ωB97X-D3(BJ) predicts that gaseous WCl5(C2H4)⁺ (singlet, cation of: pentachloro(ethylene)tungsten) has a maximum Cl-W-Cl angle of 171 °.